- bare GaN(10-10) surface, Xe atom (bonded to 2 F) of intact adsorbed XeF2, coverage 1.01 per nm²: PBEsol ΔSCF on r2SCAN+rVV10 geometries (remark: its lab check passed, but had no case like this; at best metastable, as a reacted form is lower; less sure, as electrons probably drifted into a level that the hole pulls down) core-level Xe 3d5/2 binding energy (from the vacuum level of the adsorbate-free surface, calibrated to one measured line) 675.52 eV
- substrate-free film of 7 cation layers cut parallel to (0001) from a wurtzite-type AlN crystal (P63mc), 2×2 cell, with 3 × (OH⁻ added on the positive face and H⁺ added on the negative face), doped with 1 Lu for Al per 33 Å² cell, dopants in the middle layers: r2SCAN+rVV10 (remark: not checked against measurements) mean change on doping in the bond vectors of cation layer 7 (counted from the polarization's positive face) 0.01 Å